Task: estimate the r2SCAN+U result for CaLaCrTiO6 [Pc].
Answer: ΔG_OH* 0.01 eV, η_OER 0.57 V, reaction free energy of the OH* → O* step 1.80 eV and unsigned offset of the step free energy ΔG(OH → O) from 1.6 eV 0.20 eV

Q: What does PET-MAD, on structures that it relaxed and DFT didn't give for the Al₂CoMn (102) surface [P4/mmm, No. 123] (remark: on (102), next to Mn)?
A: The dissociative adsorption barrier of gas-phase CH₄ (MLIP, on MLIP-relaxed structures) is 0.70 eV and the E_TS for CH₄ dissociation (relaxed and evaluated with an ML potential) is 0.70 eV.

Task: estimate the HSE06 result for C₂TeTh₂ [C2/c, No. 15].
Answer: net magnetization 0.00 μB/atom

Q: What does r2SCAN give for AcAu₂Cd₄ [I4/mmm, No. 139]?
A: The mass density is 11.28 g/cm3, the formation energy ΔE_cp relative to the most competing phases is 190 meV atom⁻¹, the cohesive energy of the solid is 2.38 eV atom⁻¹ and the electronic DOS g(E_F) is 0.31 per eV per atom.

Task: estimate the r2SCAN result for Mn5Si3-type Si₃Zr₅.
Answer: average energy of a set of vacancies 2.47 eV

Task: estimate the r2SCAN result for Rb₂S₄Zn₃ [Ibam, No. 72].
Answer: formation energy from the elements -1.16 eV atom⁻¹

Task: estimate the r2SCAN result for Sr3FeTiO7 [I4mm].
Answer: particle elongation (Gibbs–Wulff construction) 1, flatness of the equilibrium crystal habit 1.36, percentage area of the main crystallographic form in the equilibrium habit 42 %, average surface energy of the equilibrium crystal shape 0.87 J/m^2, energy of formation for a particle 5 nanometres in size -2.811 eV atom⁻¹ and sphericity Ψ of the equilibrium particle shape 0.84

Q: What does r2SCAN give for half-Heusler YNiBi [F-43m]?
A: The theoretical VBM–CBM gap is 0.31 eV.

Task: estimate the r2SCANh result for S₃₂Ti₁₅V [R3̄m, No. 166].
Answer: theoretical VBM–CBM gap 0.24 eV

Q: What does r2SCAN+rVV10 give for Pr2UN3 [C2/m]?
A: The mass density is 9.59 g/cm3, the formation energy ΔE_cp relative to the most competing phases is -11 meV atom⁻¹ and the electronic DOS g(E_F) is 0.37 per eV per atom.

Q: What does r2SCAN give for Sc4Ir3Zn [I4/mmm]?
A: The bulk modulus K is 151 GPa.

Q: What does PBEsol give for NiAs-type PtSn [P63/mmc]?
A: The net magnetization is 0.00 μB/atom.

Q: What does r2SCAN give for Hf3N2 [P-3m1]?
A: The mass density is 13.54 g/cm3, the formation energy ΔE_cp relative to the most competing phases is 98 meV atom⁻¹, the cohesive energy of the solid is 7.24 eV atom⁻¹ and the electronic DOS g(E_F) is 0.51 per eV per atom.

Task: estimate the r2SCAN+rVV10 result for the (112̄0) surface of CdSe (cadmium selenide) [P6₃mc, No. 186].
Answer: semi-local DFT electron affinity (EA) 4.97 eV and ionization energy (IE) calculated with a semilocal XC functional 6.00 eV
As measured, CdSe (phase not stated) has an ionisation energy of 6.62 eV (photothreshold). As measured, CdSe (wurtzite, P63mc) has an electron affinity of 4.95 eV (300 K).

Task: estimate the r2SCAN+rVV10 result for the CdHg₂MgTe₄ (001) surface [I4̄2m, No. 121].
Answer: ionization energy (IE) calculated with a semilocal XC functional 5.33 eV and semi-local DFT electron affinity (EA) 4.61 eV

Task: estimate the r2SCAN+rVV10 result for the Al₂CaNi₃ (213̄1) surface [P6/mmm, No. 191] (treated as non-magnetic).
Answer: surface energy γ 1.90 J/m^2